Simulation summary

Compound & Space group & Case & experiment & Theory & Remark & Calculated electronic band gap [eV] \\
\hline
orthorhombic AlBa$_{2}$P$_{2}$ & Cmc2$_{1}$, no. 36 & - & - & HSE06 & - & 0.00 \\
tetragonal ordered SrZn$_{2}$Ge$_{0.5}$Si$_{1.5}$ & P$\bar{4}$m2, no. 115 & - & - & HSE06 & - & 0.00 \\
cubic CuRhSc$_{2}$ & Fm$\bar{3}$m, no. 225 & - & - & HISS & - & 0.00 \\
SnCdP$_{2}$ chalcopyrite & - & - & band gap 1.17 eV (chalcopyrite) & HSE06 & - & 1.21 \\
tetragonal AgPt$_{6}$Zr & P4/mmm, no. 123 & - & - & N12-SX & - & 0.00 \\
triclinic ordered LiCNSe$_{0.5}$S$_{0.5}$ & P1, no. 1 & P1 order with 67% unlike pairs & - & HSE06 & - & 5.36 \\
CaPdSn2 & Cmcm & - & - & HSE06 & - & 0.00 \\
In3Ga4AlAs8 & Pm & - & - & evGW0@r²SCAN & - & 0.80 \\
rhombohedral Mg$_{4}$Ge$_{3}$Se$_{5}$Te$_{2}$ & R3m, no. 160 & - & - & r2SCAN & - & 0.78 \\
tetragonal ordered Cd$_{0.4}$Hg$_{0.4}$Zn$_{0.2}$Se & I$\bar{4}$m2, no. 119 & -1% uniaxial strain along [001] & - & HSE06 & - & 0.80 \\
O1-NiO$_{2}$ & - & +1.6% uniaxial strain along [1-100] & - & LDA & doubtful: it relaxed to a cell whose proportions differ from the given one's by over 8% & 0.60 \\
orthorhombic RbCs$_{3}$OI$_{2}$ & Immm, no. 71 & - & - & HSE06 & - & 1.98 \\